{"formula": "CaPt2AlGe", "sg": "P4/nmm", "case": "(100) face, 6.1 Å film", "xc": "rMS-RPBEl", "remark": "doubtful: it includes the strain energy of another functional's geometry", "γ_surf [J m-2]": 1.07}
{"formula": "Li2HgHF6", "sg": "C2/m", "xc": "HSE06", "remark": "doubtful: it includes the strain energy of another functional's geometry", "E_f [eV atom⁻¹]": -1.97}
{"formula": "Cd4ZnTe5", "sg": "I-4", "case": "(100) face, 5.1 Å film", "xc": "PBEsol", "theoretical lowest direct bandgap [eV]": 1.632, "measured": "Cd0.8Zn0.2Te (alloy, F-43m): optical gap 1.57 eV (300 K, transmission cut-on energy, optical transmission)"}
{"formula": "Al8N7P", "sg": "Cm", "case": "neutral V_Al defect (site 2 of 8), 32-atom cell", "xc": "PBEsol", "theoretical energy gap between occupied and unoccupied states [eV]": 0.000}
{"formula": "Hf3Zr2C2N3", "sg": "I4mm", "case": "neutral V_C defect (next to 5 Hf and 1 Zr), 50-atom cell", "xc": "PBEsol", "N(E) within ~0.4 eV of E_F [states/eV per atom]": 0.256}
{"formula": "VCoGe", "sg": "Pnma", "case": "(010) face, 3.6 Å film", "xc": "r2SCAN", "mean nearest-neighbour distance [angstrom]": 2.299, "extent of the slab's atomic coordinates along the surface normal [angstrom]": 2.770, "min. internuclear distance [angstrom]": 2.265}
{"formula": "RuPtNiAl3", "sg": "P4mm", "case": "(110) face, 6.4 Å film", "xc": "r2SCAN", "remark": "doubtful", "N(E) within ~0.2 eV of E_F [states/eV per atom]": 0.297}
{"formula": "Ag2HgSiOTeSe2", "sg": "Cm", "xc": "r2SCAN", "volume per atom [Å³/atom]": 24.3}
{"formula": "LaSc2Ga2", "sg": "I4/mmm", "case": "Ta_Sc defect, 1 in 10", "xc": "PET-OMat-S (machine-learned potential)", "energy of substitution [eV]": 1.01}
{"formula": "TaCo4Ag", "sg": "F-43m", "case": "neutral Ag_Ta defect, 24-atom cell", "xc": "HSE06", "remark": "doubtful: the cells may be in different spin or electronic states, so their differences needn't come from the stated change", "N(E) within ~0.4 eV of E_F [states/eV per atom]": 0.359, "spin polarisation near the Fermi level [%]": -9.94, "net μ_spin per cell [Bohr magnetons]": 28.5, "maximum atom-resolved spin moment [Bohr magnetons]": 2.086}
{"formula": "SrCu2Al3", "sg": "Cmcm", "case": "neutral Cu-on-Al antisite (8-fold site), 24-atom cell", "xc": "r2SCAN+D3(BJ)-ATM+SOC", "N(E) within ~0.4 eV of E_F [states/eV per atom]": 0.305}
{"formula": "Bi3PS3", "sg": "P2_1/m", "case": "(010) face, 4.1 Å film", "xc": "r2SCAN", "theoretical lowest direct bandgap [eV]": 1.274}
{"formula": "Cd4SSe2Te", "sg": "I-42m", "case": "(100) face, 15.3 Å film", "xc": "PET-OMAD-S (machine-learned potential)", "remark": "doubtful: the cell's symmetry or starting geometry may have kept it from a lower structure", "γ_surf [J m-2]": 0.65}
{"formula": "SrCaAuN", "sg": "Cmcm", "xc": "PBEsol", "volume per atom [Å³/atom]": 21.0}
{"formula": "Ba2CaSnSe4", "sg": "P2/m", "case": "In_Sn defect, 1 in 4", "xc": "r2SCAN+D3(BJ)", "remark": "doubtful: it includes the strain energy of another functional's geometry", "energy of substitution [eV]": 0.24}
{"formula": "Fe2Co2PtNi", "sg": "P-3m1", "case": "(10-10) face, 7.0 Å film", "xc": "BEEF-vdW", "remark": "doubtful: the cells may differ in a second way, such as a distortion that only some of them made, so their differences needn't come from the stated change", "net magnetization [μB per atom]": 1.63}